Simulation summary

PBE0-D3(BJ) gives the gas-phase reaction SiF3(OMe) → SiF2(OMe) + F a Si-F bond length to the leaving ligand in the reactant of 1.573 Å, a summed Wiberg-Mayer bond order to the departing ligand of 0.68, a relaxed force constant (1/compliance constant) of the scissile bond of 586 N/m, a Bader fragment charge of the leaving ligand before dissociation of -0.85 e and a bond snapping energy (electronic, unrelaxed fragments) of 667 kJ mol⁻¹.